DFT results

| formula | theory | distance to the closest Zn atom at the energetically most favorable site [Å] | had at the global-minimum site (zero at the clean surface's outermost atom) [Å] | QTAIM (Bader) charge at the minimum-energy site [e] | abs(μ_spin) on the adatom (Hirshfeld, lowest site) [μB] |
|---|---|---|---|---|---|
| individual Fe atom on the (0001) surface of Zn | r2SCAN+rVV10 | 2.42 | 1.79 | 0.13 | 3.49 |